Calculated properties

ordered AlAs0.375P0.125Sb0.5 in R-3m; LAK (remark: doubtful: it includes the strain energy of another functional's geometry); ΔH_mix relative to Al2AsSb (R-3m) and Al2PSb (R-3m) 3.604 meV/atom